Calculated properties

| Compound | Space group | Functional | Remark | Result |
|---|---|---|---|---|
| Cs1 I3 Zn1 | C2/m, no. 12 | MACE-MPA-0 (machine-learned potential) | - | Hill-averaged shear modulus GH 2.02 GPa; isotropic Young's modulus in the Voigt–Reuss–Hill (VRH) scheme 5.30 GPa; Poisson's ratio (Voigt–Reuss–Hill average) 0.313; longitudinal sound speed in the polycrystalline material 1.376 km s⁻¹; vt (polycrystal) 0.718 km s⁻¹; θD^el 65.31 K |
| Mn1 Ti1 W2 | F4̄3m, no. 216 | MACE-MPA-0 (machine-learned potential) | - | Hill-averaged shear modulus GH 101.2 GPa; isotropic Young's modulus in the Voigt–Reuss–Hill (VRH) scheme 268.3 GPa; elastic tensor component C11 419.8 GPa; elastic tensor component C12 173.0 GPa; elastic tensor component C44 88.69 GPa; Poisson's ratio (Voigt–Reuss–Hill average) 0.325 |
| Ag1 Be1 Na1 Se4 Sn1 | I4̄, no. 82 | PBEsol | - | Hill-averaged shear modulus GH 13.79 GPa; isotropic Young's modulus in the Voigt–Reuss–Hill (VRH) scheme 37.66 GPa; Γ-point frequency of the computational cell's topmost phonon branch 507.9 cm^-1; enthalpy of mixing ΔH_mix from the I4̄2m end members BeAg₂SnSe₄ and BeNa₂SnSe₄ 3.211 meV per atom; Poisson's ratio (Voigt–Reuss–Hill average) 0.365 |
| Li1 Rb1 Te1 | P4/nmm, no. 129 | PBEsol | - | Hill-averaged shear modulus GH 11.35 GPa; isotropic Young's modulus in the Voigt–Reuss–Hill (VRH) scheme 28.53 GPa; elastic tensor component C11 38.44 GPa; elastic tensor component C12 8.92 GPa; elastic tensor component C13 13.11 GPa; elastic tensor component C33 29.55 GPa |
| Ag3 Ca1 Ga3 | P2₁/m, no. 11 | SevenNet-l3i5 (machine-learned potential) | - | Hill-averaged shear modulus GH 13.86 GPa; isotropic Young's modulus in the Voigt–Reuss–Hill (VRH) scheme 38.76 GPa; Poisson's ratio (Voigt–Reuss–Hill average) 0.398; longitudinal sound speed in the polycrystalline material 3.428 km s⁻¹; vt (polycrystal) 1.409 km s⁻¹; θD^el 176.5 K |
| Pd2Cu7AlSn2 | Imm2 | PET-OMat-S (machine-learned potential) | - | Hill-averaged shear modulus GH 30.05 GPa; isotropic Young's modulus in the Voigt–Reuss–Hill (VRH) scheme 83.18 GPa; Γ-point frequency of the computational cell's topmost phonon branch 274.3 cm^-1; enthalpy of mixing ΔH_mix from the Imm2 end members Pd₂Cu₇Sn₃ and Pd₂Cu₇Al₃ 0.944 meV per atom; Poisson's ratio (Voigt–Reuss–Hill average) 0.384; longitudinal sound speed in the polycrystalline material 4.231 km s⁻¹ |
| O1 Pb1 Sn1 Sr2 | P4/mmm, no. 123 | SevenNet-l3i5 (machine-learned potential) | - | Hill-averaged shear modulus GH 17.98 GPa; isotropic Young's modulus in the Voigt–Reuss–Hill (VRH) scheme 47.33 GPa; Γ-point frequency of the computational cell's topmost phonon branch 241.1 cm^-1; Poisson's ratio (Voigt–Reuss–Hill average) 0.317; longitudinal sound speed in the polycrystalline material 3.250 km s⁻¹; vt (polycrystal) 1.684 km s⁻¹ |
| Co3 Cr12 Ru1 | Fm3̄, no. 202 | SevenNet-0 (machine-learned potential) | - | Hill-averaged shear modulus GH 60.19 GPa; isotropic Young's modulus in the Voigt–Reuss–Hill (VRH) scheme 166.5 GPa; Γ-point frequency of the computational cell's topmost phonon branch 259.3 cm^-1; enthalpy of mixing ΔH_mix from the Pm3̄n end members Cr₃Ru and Cr₃Co -1.872 meV per atom; Poisson's ratio (Voigt–Reuss–Hill average) 0.383; longitudinal sound speed in the polycrystalline material 6.315 km s⁻¹ |
| C1 Ge2 Si5 | I4̄, no. 82 | PBEsol | - | Hill-averaged shear modulus GH 72.33 GPa; isotropic Young's modulus in the Voigt–Reuss–Hill (VRH) scheme 177.0 GPa; elastic tensor component C11 176.8 GPa; elastic tensor component C12 69.94 GPa; elastic tensor component C13 72.91 GPa; elastic tensor component C33 176.0 GPa |
| CuNi5Ag6Al4 | Fmm2 | EAM (force field) | - | Hill-averaged shear modulus GH 32.47 GPa; isotropic Young's modulus in the Voigt–Reuss–Hill (VRH) scheme 88.94 GPa; Γ-point frequency of the computational cell's topmost phonon branch 283.2 cm^-1; enthalpy of mixing ΔH_mix from the Pmm2 end members Cu₃Ag₃Al₂ and Ni₃Ag₃Al₂ 0.900 meV per atom; Poisson's ratio (Voigt–Reuss–Hill average) 0.370; longitudinal sound speed in the polycrystalline material 4.541 km s⁻¹ |
| Bi1 Sb7 | R3m, no. 160 | PBEsol | - | Hill-averaged shear modulus GH 24.99 GPa; isotropic Young's modulus in the Voigt–Reuss–Hill (VRH) scheme 62.79 GPa; Γ-point frequency of the computational cell's topmost phonon branch 142.7 cm^-1; enthalpy of mixing ΔH_mix with respect to pure R3̄m bismuth and R3̄m antimony 3.290 meV per atom; Poisson's ratio (Voigt–Reuss–Hill average) 0.256; longitudinal sound speed in the polycrystalline material 3.260 km s⁻¹ |
| K1 Li2 Sb2 Sc1 | C2/m, no. 12 | PBEsol | - | Hill-averaged shear modulus GH 20.99 GPa; isotropic Young's modulus in the Voigt–Reuss–Hill (VRH) scheme 50.82 GPa; Poisson's ratio (Voigt–Reuss–Hill average) 0.211; longitudinal sound speed in the polycrystalline material 3.901 km s⁻¹; vt (polycrystal) 2.362 km s⁻¹; θD^el 265.4 K |
| Co1 Ta5 | Cmmm, no. 65 | EAM (force field) | - | Hill-averaged shear modulus GH 49.11 GPa; isotropic Young's modulus in the Voigt–Reuss–Hill (VRH) scheme 133.9 GPa; Poisson's ratio (Voigt–Reuss–Hill average) 0.363; longitudinal sound speed in the polycrystalline material 3.800 km s⁻¹; vt (polycrystal) 1.763 km s⁻¹; θD^el 230.4 K |
| Ag2 Cu1 Sb1 Te4 | I4̄2m, no. 121 | SevenNet-l3i5 (machine-learned potential) | - | Hill-averaged shear modulus GH 9.28 GPa; isotropic Young's modulus in the Voigt–Reuss–Hill (VRH) scheme 25.61 GPa; elastic tensor component C11 42.20 GPa; elastic tensor component C12 31.53 GPa; elastic tensor component C13 32.12 GPa; elastic tensor component C33 45.45 GPa |
| HfTi5CuTe2 | Amm2 | PET-OMAD-S (machine-learned potential) | - | Hill-averaged shear modulus GH 58.61 GPa; isotropic Young's modulus in the Voigt–Reuss–Hill (VRH) scheme 151.3 GPa; Γ-point frequency of the computational cell's topmost phonon branch 282.5 cm^-1; enthalpy of mixing ΔH_mix from the P6̄2m end members Hf₆CuTe₂ and Ti₆CuTe₂ 24.54 meV per atom; Poisson's ratio (Voigt–Reuss–Hill average) 0.290; longitudinal sound speed in the polycrystalline material 5.085 km s⁻¹ |
| Ag1 Au1 Cu1 Pd1 | P4mm, no. 99 | PET-MAD-S 1.6 (machine-learned potential) | - | Hill-averaged shear modulus GH 33.61 GPa; isotropic Young's modulus in the Voigt–Reuss–Hill (VRH) scheme 92.42 GPa; elastic tensor component C11 168.0 GPa; elastic tensor component C12 87.60 GPa; elastic tensor component C13 115.1 GPa; elastic tensor component C33 135.6 GPa |
| Ca1 H6 Ru1 Sr1 | F4̄3m, no. 216 | WC | - | Hill-averaged shear modulus GH 36.77 GPa; isotropic Young's modulus in the Voigt–Reuss–Hill (VRH) scheme 90.32 GPa; Γ-point frequency of the computational cell's topmost phonon branch 1789 cm^-1; enthalpy of mixing ΔH_mix from the Fm3̄m end members Sr₂RuH₆ and Ca₂RuH₆ 11.21 meV per atom; Poisson's ratio (Voigt–Reuss–Hill average) 0.228; longitudinal sound speed in the polycrystalline material 5.159 km s⁻¹ |
| O3 Ru1 V1 | P1̄, no. 2 | SevenNet-0 (machine-learned potential) | - | Hill-averaged shear modulus GH 57.05 GPa; isotropic Young's modulus in the Voigt–Reuss–Hill (VRH) scheme 156.2 GPa; Poisson's ratio (Voigt–Reuss–Hill average) 0.369; longitudinal sound speed in the polycrystalline material 6.631 km s⁻¹; vt (polycrystal) 3.020 km s⁻¹; θD^el 461.1 K |
| La5RuSe4 | I4/m | PET-OMAD-S (machine-learned potential) | - | Hill-averaged shear modulus GH 21.68 GPa; isotropic Young's modulus in the Voigt–Reuss–Hill (VRH) scheme 58.59 GPa; elastic tensor component C11 127.1 GPa; elastic tensor component C12 46.88 GPa; elastic tensor component C13 26.38 GPa; elastic tensor component C33 137.0 GPa |
| Au3 Co1 Ni2 Sn6 | C2/m, no. 12 | SevenNet-0 (machine-learned potential) | - | Hill-averaged shear modulus GH 24.55 GPa; isotropic Young's modulus in the Voigt–Reuss–Hill (VRH) scheme 67.74 GPa; Poisson's ratio (Voigt–Reuss–Hill average) 0.380 |
| LaYFe2CGe2 | Cm | PET-OMat-S (machine-learned potential) | - | Hill-averaged shear modulus GH 55.12 GPa; isotropic Young's modulus in the Voigt–Reuss–Hill (VRH) scheme 139.0 GPa; Poisson's ratio (Voigt–Reuss–Hill average) 0.261; longitudinal sound speed in the polycrystalline material 4.996 km s⁻¹; vt (polycrystal) 2.843 km s⁻¹; θD^el 363.9 K |
| Co7 Cu3 | P6̄m2, no. 187 | EAM (force field) | - | Hill-averaged shear modulus GH 63.30 GPa; isotropic Young's modulus in the Voigt–Reuss–Hill (VRH) scheme 167.6 GPa; elastic tensor component C11 247.2 GPa; elastic tensor component C12 134.8 GPa; elastic tensor component C13 90.11 GPa; elastic tensor component C33 299.3 GPa |
| CuAgP2Se2 | Pmc21 | PET-OMat-S (machine-learned potential) | - | Hill-averaged shear modulus GH 18.90 GPa; isotropic Young's modulus in the Voigt–Reuss–Hill (VRH) scheme 51.08 GPa; Γ-point frequency of the computational cell's topmost phonon branch 390.0 cm^-1; enthalpy of mixing ΔH_mix from the Pnma end members CuPSe and AgPSe 15.51 meV per atom; Poisson's ratio (Voigt–Reuss–Hill average) 0.351; longitudinal sound speed in the polycrystalline material 4.056 km s⁻¹ |
| wolframite-type iron vanadate | P2/c, no. 13 | PET-OMat-S (machine-learned potential) | not the ground state | Hill-averaged shear modulus GH 55.03 GPa; isotropic Young's modulus in the Voigt–Reuss–Hill (VRH) scheme 150.5 GPa; Poisson's ratio (Voigt–Reuss–Hill average) 0.367; longitudinal sound speed in the polycrystalline material 7.565 km s⁻¹; vt (polycrystal) 3.462 km s⁻¹; θD^el 534.0 K |
| Ni2Cu3Ag3Al2 | Pm | EAM (force field) | - | Hill-averaged shear modulus GH 29.18 GPa; isotropic Young's modulus in the Voigt–Reuss–Hill (VRH) scheme 80.58 GPa; Γ-point frequency of the computational cell's topmost phonon branch 329.8 cm^-1; enthalpy of mixing ΔH_mix from the R3m end members NiCu₃Al and NiAg₃Al 20.03 meV per atom; Poisson's ratio (Voigt–Reuss–Hill average) 0.381; longitudinal sound speed in the polycrystalline material 4.395 km s⁻¹ |
| Pt5PdCo6 | Immm | EAM (force field) | - | Hill-averaged shear modulus GH 66.41 GPa; isotropic Young's modulus in the Voigt–Reuss–Hill (VRH) scheme 181.9 GPa; Γ-point frequency of the computational cell's topmost phonon branch 250.5 cm^-1; Poisson's ratio (Voigt–Reuss–Hill average) 0.370; longitudinal sound speed in the polycrystalline material 4.567 km s⁻¹; vt (polycrystal) 2.077 km s⁻¹ |
| Mo1 O10 V2 W1 | P4̄, no. 81 | PET-OMat-S (machine-learned potential) | - | Hill-averaged shear modulus GH 20.98 GPa; isotropic Young's modulus in the Voigt–Reuss–Hill (VRH) scheme 53.08 GPa; Γ-point frequency of the computational cell's topmost phonon branch 972.5 cm^-1; enthalpy of mixing ΔH_mix from the P4/n end members VMoO₅ and VWO₅ 0.722 meV per atom; Poisson's ratio (Voigt–Reuss–Hill average) 0.265; longitudinal sound speed in the polycrystalline material 3.897 km s⁻¹ |
| Co1 F6 Li1 Mg1 Na1 | R3, no. 146 | CAM-B3LYP | - | Hill-averaged shear modulus GH 38.74 GPa; isotropic Young's modulus in the Voigt–Reuss–Hill (VRH) scheme 100.3 GPa; elastic tensor component C11 132.5 GPa; elastic tensor component C12 55.50 GPa; elastic tensor component C13 56.54 GPa; elastic tensor component C33 128.6 GPa |
| Co1 Cu4 S7 Sn2 | C2, no. 5 | PET-OMat-S+D3(BJ) (machine-learned potential) | not the ground state | Hill-averaged shear modulus GH 25.58 GPa; isotropic Young's modulus in the Voigt–Reuss–Hill (VRH) scheme 69.32 GPa; Γ-point frequency of the computational cell's topmost phonon branch 348.6 cm^-1; Poisson's ratio (Voigt–Reuss–Hill average) 0.355; longitudinal sound speed in the polycrystalline material 4.883 km s⁻¹; vt (polycrystal) 2.315 km s⁻¹ |
| Au1 Ba2 P1 | Fm3̄m, no. 225 | PET-MAD-S 1.6+D3(BJ) (machine-learned potential) | - | Hill-averaged shear modulus GH 24.40 GPa; isotropic Young's modulus in the Voigt–Reuss–Hill (VRH) scheme 61.85 GPa; elastic tensor component C11 90.40 GPa; elastic tensor component C12 21.27 GPa; elastic tensor component C44 19.27 GPa; Poisson's ratio (Voigt–Reuss–Hill average) 0.267 |
| Ag5CuAu | P2/m | PET-OMat-S (machine-learned potential) | - | Hill-averaged shear modulus GH 23.39 GPa; isotropic Young's modulus in the Voigt–Reuss–Hill (VRH) scheme 64.95 GPa; Γ-point frequency of the computational cell's topmost phonon branch 176.4 cm^-1; enthalpy of mixing ΔH_mix from the R3̄m end members Ag₅Cu₂ and Ag₅Au₂ -20.83 meV per atom; Poisson's ratio (Voigt–Reuss–Hill average) 0.389; longitudinal sound speed in the polycrystalline material 3.390 km s⁻¹ |
| CdZn3O4 | I-42m | PBEsol | - | Hill-averaged shear modulus GH 31.87 GPa; isotropic Young's modulus in the Voigt–Reuss–Hill (VRH) scheme 88.58 GPa; elastic tensor component C11 157.5 GPa; elastic tensor component C12 124.1 GPa; elastic tensor component C13 123.2 GPa |